DFT results

Compound & Functional & E$_{rel}$ (start = 0) [eV] \\
\hline
Si: silicon with 1 B and 2 P added, and 2 Si removed, in charge state +1, structure 76e9ec & PBEsol & -1.27 \\